First-principles data

p(2×2)-reconstructed Ge(100) slab (initially adsorbate-free, tilted dimers) with HF added at an areal density of 3.1 nm⁻², recoil ejection of H from the surface, kick along the outward normal to the H atom, which has 1 H-Ge bond to the surface and lies 0.12 Å below the highest atom, 1.28 nm² cell at 0 K, one trajectory after a recoil of 3.308 eV | r²SCAN molecular dynamics | rise of the H (at 2.27 fs) 0.53 Å | rise of the H (at 5.34 fs) 1.05 Å | rise of the H (at 9.99 fs) 1.55 Å | rise of the H (at 16.6 fs) 2.04 Å